compound & space group & functional & density [g/cm³] & energy above competing phases [meV/atom] & cohesive energy [eV/atom] & measured \\
\hline
2H-CuAlO2 & P63/mmc & r2SCAN & 5.14 & -27 & 5.58 & CuAlO2 (rhombohedral, R-3m): density 5.104 g/cm³ (X-ray) \\